Calculated properties

vacuum-separated ZrO2 (101) slab containing 8 cation planes and constructed from the nonpolar orthorhombic structure (space group Pbcn), indexed with a = 5.0 Å, b = 5.6 Å, c = 5.2 Å, coverage of 2 H2O per 41 Å² on each surface
functional: PBEsol on r²SCAN+rVV10 geometries
remark: not checked against measurements; the Pbcn crystal isn't quite a minimum; it may have no barrier to the lower form; only metastable
ΔE vs. bulk m-phase (P21/c) and free H2O at 0 K: 206.4 meV per cation

slab model of the monoclinic Hf0.5Zr0.5O2 (010) surface (P21/c, free-standing, 6 cation layers), Hf and Zr on alternating planes, each surface covered with 2 H2O per 27 Å² cell
functional: one-shot HSE06 on r²SCAN+rVV10 orbitals and geometries
remark: not checked against measurements
ΔE vs. bulk m-phase (P21/c) and free H2O at 0 K: -25.1 meV per cation